Computed values

compound, symmetry, system, method, remark, result, measured
L1₁-ordered CuPt, -, -, PET-OMat-S (machine-learned potential), -, formation energy from the elements -0.17 eV/atom, -
tetragonal TiWO5, #107, -, PET-OMat-S (machine-learned potential), -, lowest ω_opt(Γ) (< 0 if imaginary) -178.9 cm-1, -
1T-TiSe2, P-3m1, +3% biaxial strain in the (0001) plane, PBE+D3(BJ), -, lattice parameter a 3.586 Å; c-axis length 5.772 Å; density 5.316 g cm⁻³; mean NN distance 2.563 Å; shortest Se nearest-neighbour distance 2.563 Å; largest Se–ligand distance in the first coordination shell 2.563 Å, "unstrained TiSe2 (1T, P-3m1): a = 3.54, c = 6.01 Å; unstrained TiSe2 (hexagonal, P-3m1): density 5.26 g/cm³"
cubic BaSrFeBiO6, #216, "biaxial ε∥ = +3.6%, (001) plane", GGA-PBEsol, not the ground state, computed band gap Eg 0.00 eV, -
monoclinic HfVO4, #7, -, SevenNet-0 (machine-learned potential), -, V/N 11.6 Å³ per atom, -
Bi2Se2Te, -, atomically thin sheet, HSE06 hybrid DFT, -, ionisation energy 6.26 eV, -
WTiO4, I-4m2, +1.5% biaxial strain in the (001) plane, rSCAN, -, V/N 11.2 Å³ per atom, -
monoclinic GeSi5, #12, "biaxial ε∥ = +3.6%, (100) plane", GGA-PBE, -, computed band gap Eg 0.00 eV, -